{"formula": "diamond cubic Si", "sg": "Fd-3m", "case": "B on Si's site next to interstitial F, charge 0, C1 but nearly Cs symmetry, local vibrational mode: the 2nd highest of 4, shared by the defect's B and F", "xc": "r²SCAN", "share of the mode's kinetic energy (on the defect's B)": 0.63, "share of the mode's kinetic energy (on the defect's F)": 0.20, "share of the mode's kinetic energy (on a Si 2.08 Å from the defect's B)": 0.10, "share of the mode's kinetic energy (on a Si 1.74 Å from the defect's F)": 0.04, "angle of the motion from a ⟨111⟩ direction (for the defect's B) [degrees]": 6}
{"formula": "Ga1 N1", "case": "defect pair of substitutional B on the Ga site and substitutional F on the N site, charge +2, Cs symmetry, local vibrational mode: the 2nd highest of 9", "xc": "r²SCAN", "share of the mode's kinetic energy (on the defect's B)": 0.67, "share of the mode's kinetic energy (on an N 1.53 Å from the defect's B, the higher in share of 2 such)": 0.12, "share of the mode's kinetic energy (on an N 1.53 Å from the defect's B, the lower in share of 2 such)": 0.09, "share of the mode's kinetic energy (on an N 1.52 Å from the defect's B)": 0.06, "angle of the motion from the c axis (for the defect's B) [degrees]": 20}